Calculated properties

WC predicts that U2Ni2Sn [P4/mbm] has a density of states N(E) averaged over approximately E$_F$ ± 0.4 eV of 1.929 states/eV per atom, a spin polarization ratio near the Fermi energy of 28.39 % and a maximum site-projected spin moment of 0.643 μB.

PBEsol predicts that a neutral Ga-on-Ba antisite (Ga$_{\mathrm{Ba}}$) in Ba$_2$Pt$_4$Ga$_3$Sb [C222] (30-atom cell) has a density of states N(E) averaged over approximately E$_F$ ± 0.4 eV of 0.465 states/eV per atom.

r2SCAN+rVV10 gives Pt$_2$S$_2$SeTe [P3m1] a density of states N(E) averaged over approximately E$_F$ ± 0.4 eV of 0.211 states/eV per atom.

HSE06 gives a neutral Se vacancy (site 2 of 2) in Sc6SiAs2Se3 [C2/m] (36-atom cell) a density of states N(E) averaged over approximately E$_F$ ± 0.4 eV of 0.284 states/eV per atom.